Calculated properties

| compound | space group | functional | remark | result | expt. |
|---|---|---|---|---|---|
| orthorhombic Cu2SF | Imma | r2SCAN | - | resistivity times mean free path along worst axis 56.0 ×10⁻¹⁶ Ω m² | - |
| monoclinic AgAuTe | C2/m | r2SCAN+rVV10 | metallic, and in good metals electrons carry most of the heat | bulk over shear modulus 2.65; longitudinal sound speed 2.45 km/s; transverse sound speed 1.23 km/s; mean sound speed 1.38 km/s; Debye temperature 142 K; minimum lattice thermal conductivity 0.33 W/(m K) | - |
| TlCuSnTe3 | P21/m | r2SCAN+rVV10 | - | field gradient Vzz (Sn) -2.69 ×10²¹ V/m²; field gradient's asymmetry (Sn) 0.30 | - |
| brownmillerite-type Sr2MnAlO5 | - | r2SCAN+U shifted to the HSE06 gap | - | onset of direct absorption at 1 per μm 3.08 eV; theoretical onset above band gap 0.22 eV; onset of direct absorption at 10 per μm 3.68 eV; direct absorption at 589 nm 0.00 per μm; efficiency of an ideal solar cell 0.5 μm thick by direct absorption 3.5 % | - |
| LaY2Au3 | P4/mmm | r2SCAN | - | states at Fermi level with spin-orbit coupling 0.61 per eV per atom | - |
| LiCrAsO | Pmma | r2SCAN | - | plasma frequency 1.02 eV; rms Fermi velocity 3.09 ×10⁵ m/s; resistivity times mean free path 180 ×10⁻¹⁶ Ω m²; lowest plasma frequency 0.60 eV; highest plasma frequency 1.41 eV; resistivity times mean free path along best axis 111 ×10⁻¹⁶ Ω m² | - |
| hexagonal Sc6WSb2 | P-62m | r2SCAN | - | states at the Fermi level per eV per atom of its element (Sc 3d) 0.46; states at the Fermi level per eV per atom of its element (W 5d) 0.070; states at the Fermi level per eV per atom of its element (Sb 5s) 0.006; states at the Fermi level per eV per atom of its element (Sb 5p) 0.049 | - |
| orthorhombic Sc3TiP4 | Cmmm | r2SCAN | - | formation energy -1.57 eV/atom | - |
| anyuiite (AuPb2) | - | r2SCAN | - | formation energy -0.08 eV/atom | formation enthalpy = -1.5 kcal/mol (298 K) |
| CaYIr | F-43m | r2SCAN | - | wavelength (dip in reflectance) 490 nm; reflectance (dip in reflectance) 29 % | - |
| triclinic Mn5Ti(PO4)6 | P1 | r2SCAN+U shifted to the HSE06 gap | - | refractive index at 589 nm (at 11° from b) 2.14; refractive index at 589 nm (at 11° from a) 2.26; refractive index at 589 nm (nearly perpendicular to the ab plane) 2.76 | - |
| cubic CuCr5S8 | F-43m | r2SCAN with spin–orbit coupling | - | spin magnetisation 0.71 T | - |